First-principles data

Within PBEsol, rhombohedral ZrCuAl2 (R-3m) is found to have a mean atomic volume of 15.8 Å3/atom.
Within r²SCAN, monoclinic rubidium lithium molybdate (RbLiMoO4) (Cm) is found to have a magnetic moment of 0.00 μ_B/atom.
Within r²SCANh, cubic Sr2YSbO6 (Fm-3m) is found to have a magnetic moment of 0.00 μ_B/atom.
Within rev-vdW-DF2, rhombohedral dipotassium oxide (K2O) (R-3m) is found to have a formation energy of -1.12 eV per atom. Measurements on K2O (anti-fluorite, Fm-3m) find a formation enthalpy of -86.4 kcal/mol (298 K).
orthorhombic Cs2VO2(AsO4) (Pmc2_1) was studied in r²SCAN, where its magnetic moment equals 0.00 μ_B/atom.
Within r²SCAN+rVV10, trigonal zinc hydroxide (Zn(OH)2) (P-3m1) is found to have a formation energy of -1.29 eV per atom. Experimentally, Zn(OH)2 (orthorhombic, P212121) has a formation enthalpy of -644 kJ/mol, or -1.33 eV/atom.
Within r²SCAN+U, BaLaCo2O5 (Pmma) is found to have a formation energy of -2.36 eV per atom.
Within r²SCAN, BaYCuFeO5 (P4mm) is found to have a magnetic moment of 0.00 μ_B/atom.
cubic Hf2NiZn (Fm-3m) was studied in r²SCAN, where its formation energy equals -0.25 eV per atom.
Within r²SCAN+rVV10, monoclinic RbGd(CO3)2 (C2/c) (remark: the magnetic order is undecided) is found to have a magnetic moment of 0.00 μ_B/atom.
Within r²SCAN, hexagonal SrCa2(O2)3 (P6_3/mmc) is found to have a mean atomic volume of 15.0 Å3/atom.
rhombohedral PdPtCu (R3m) was studied in r²SCAN, where its magnetic moment equals 0.00 μ_B/atom.
Within PBEsol+DMFT at 600 K with U = 6.8 eV, cubic Ba2MnTcO6 (Fm-3m) (u: 6.8, double counting: following, kelvin: 600) is found to have a proportion of states on the magnetic ions at the poorer edge of the DMFT band gap, defined as 0 if the gap is absent or set by a broad band of 0.0 %.
Within r²SCAN+rVV10, trigonal Ba2ScTaS6 (P-3m1) is found to have a magnetic moment of 0.00 μ_B/atom.
Within r²SCAN+rVV10, monoclinic SrSO4·2H2O (C2/c) is found to have a mean atomic volume of 11.0 Å3/atom.
triclinic K2P4O11 (P1) was studied in r²SCAN, where its calculated band gap equals 5.61 eV.
Within r²SCAN, chalcopyrite copper gallium telluride is found to have a mass density of 5.90 g cm⁻³, a decomposition energy ΔE_d (compound minus competing phases) of -36 meV/atom and an atomization energy per atom of 3.16 eV per atom. Measurements on it find a density of 5.99 g/cm³ (chalcopyrite) and a cohesive energy of 3.239 eV per atom (heat of atomization).
Within HSE06, Ra3Ba2Zr3O11 (P4mm) is found to have a calculated band gap of 4.63 eV.
Within r²SCAN, tetragonal UIrPtGaSi (P4/nmm) is found to have a maximum local moment m_max of 2.32 μB, a magnetic polarization J of 0.00 T, an absolute value of the spin polarization at E_F of 0.0 % and an energy of the lowest non-ferromagnetic order relative to the ferromagnetic state of -49 meV per magnetic atom.
Within r²SCAN, hexagonal Sc5Ge3 (P6_3/mcm) is found to have a formation energy of -0.92 eV per atom.
Within r²SCAN, Li2YbSn (Fm-3m) is found to have a rigidity modulus of 32.1 GPa and a modulus of elasticity in tension of 76 GPa.
Within r²SCAN, orthorhombic GdRh2Si (Pnma) is found to have a formation energy of -1.00 eV per atom.
rhombohedral InRhS3 (R-3) was studied in r²SCANh, where its calculated minimum direct energy gap equals 1.77 eV, its mass density equals 5.47 g cm⁻³ and its decomposition energy ΔE_d (compound minus competing phases) equals 50 meV/atom.
rhombohedral Li2V5F12 (R-3) was studied in r²SCAN+rVV10 (remark: the magnetic order is undecided), where its maximum local moment m_max equals 2.27 μB and its energy of the lowest non-ferromagnetic order relative to the ferromagnetic state equals -93 meV per magnetic atom.